First-principles data

When the aqueous cleavage of the Si-H bond of Si-H on the dimer of a nine-atom cage cut from Si(100) and capped with H (a cluster model of silicon) by F⁻ (with 3 extra explicit water molecules and 1 M etchant, via an associative route) is calculated with ωB97M-V/SMD//B3LYP-D4 (remark: this method missed its lab check), the log10 of the Eyring rate per bond in s⁻¹ (25 °C, 1 mol/L of etchant) is -11.5 and the log10 of the second-order Eyring rate constant per bond in L mol⁻¹ s⁻¹ (25 °C, dilute limit) is -11.5. We ran LC-ωPBE-D3(BJ)/SMD//B3LYP-D4 on the aqueous-phase oxidation of SiH-Si at its Si-Si bond (corner site, H-passivated Si10 cluster, (111) model) by H2O2 with HF (concerted oxidation pathway, 3 extra explicit waters, 1 mol L⁻¹ pre-associated etchant) (remark: this method missed its lab check; the change with temperature is unreliable) and found that its log10 of the Eyring rate per bond in s⁻¹ (80 °C, 1 mol/L of preassociated etchant) is -11.8. When the aqueous oxidation of the Si-P bond of SiH2(OH)-PH2 (a cluster model of phosphorus-doped silicon) by peracetic acid with HF (multi-step oxidation pathway, 3 extra explicit waters, 1 mol L⁻¹ pre-associated etchant) is calculated with ωB97M-V/C-PCM//B3LYP-D4 (remark: this method missed its lab check; the change with temperature is unreliable; a lower path may exist), the log10 of the Eyring rate per bond in s⁻¹ (80 °C, 1 mol/L of preassociated etchant) is -2.8. We ran r2SCAN-D4/SMD//B3LYP-D4 on Si–O bond cleavage in Si(OH)2F-OSi(OH)3 (a cluster model of SiO2) by H3PO4 in aqueous solution (with 4 extra explicit water molecules and 1 M etchant, via an associative route) (remark: this method missed its lab check; the change with temperature is unreliable) and found that its log10 of the Eyring rate per bond in s⁻¹ (80 °C, 1 mol/L of etchant) is 3.5 and its log10 of the Eyring rate per bond in s⁻¹ (160 °C, 1 mol/L of etchant) is 2.8.